crystal & system & theory & remark & result \\
\hline
slab of Si$_{0.5}$Ge$_{0.5}$(100)-(2×1) with one H at each end of every surface dimer & recoil ejection of SiH from the surface, SiH pushed outward along the surface normal as a whole, 2 Si-Si and 1 Si-Ge bonds to the substrate, Si 1.54 Å under the highest atom, 1.22 nm² surface cell, 0 K & HSE06 on r²SCAN geometries & not checked against measurements & E$_{removal}$ (neutral SiH to infinite separation, unrelaxed) 7.02 eV \\
diffusion of the pair of substitutional Mo and a vacancy on Ni sites along the Σ5 (310)[001] symmetric tilt grain boundary in CsCl-type NiAl & - & PBEsol & not checked against measurements & segregation energy relative to the same defect in bulk NiAl (negative = favourable) -1.06 eV \\
amorphous InGaZnO_x (In/Ga/Zn molar ratio 10/1/1) & Zn atom (bonded to 4 O; to 5 O without the defect; 3.49 Å from the defect) at interstitial H (charge -1; as a hydroxyl; nearest metals In at 2.6 Å, In at 2.6 Å, In at 2.7 Å, In at 2.8 Å and In at 3.1 Å) & r2SCAN & not checked against measurements; a learned potential made the glass; it may ionize in a larger cell; metals trap two of the electrons, and in HSE06 such forms are almost never as stable as charge +1; without the cell's charged background, about 0.2 eV higher per unit of positive charge; with the core hole its sign may differ & Zn 1s binding energy shift without final-state effects, relative to the Zn average in the defect-free film -0.17 eV; defect-induced initial-state shift in the Zn 1s binding energy of the same atom 0.19 eV \\
Si(111), with one OH on each top Si atom & etch step (*Si)3Si(OH) + HF(g) → (*Si)2SiF(OH) + *SiH (HF breaking the Si-Si back bond), 1.15 nm² cell & transition-state theory on RPBE//r²SCAN+rVV10 & r2SCAN+rVV10 missed its lab check on barriers & log10 reaction rate (s⁻¹ per free site, from gas, 1 Torr, 250 °C) -10.8; log10 reaction rate (s⁻¹ per free site, from gas, 1 Torr, 600 °C) -5.4; log10(k/s⁻¹) for barrier crossing from the adsorbed state at 25 °C -16.4; log10(k/s⁻¹) for barrier crossing from the adsorbed state at 250 °C -3.8; log10(k/s⁻¹) for barrier crossing from the adsorbed state at 600 °C 3.0 \\